Simulation summary

Task: estimate the r2SCAN+rVV10 result for the (100) surface of Zr2Sn in P4/nmm (8.1 Å film).
Answer: E_surf 1.98 J m-2

Task: estimate the SOGGA result for Au2Mg4Pd(0001) surface in R-3m, rhombohedral (7.3 Å film).
Answer: E_surf 0.92 J m-2